{"compound": "CdMg7O8", "space_group": "P3m1", "method": "HSE06@PBE", "calculated bandgap energy [eV]": 2.64}
{"compound": "IrPtNi3Al5", "space_group": "P4mm", "system": "-1.2% biaxial strain in the (001) plane", "method": "DFT (PBEsol)", "volume per atom [Å^3/atom]": 12.5}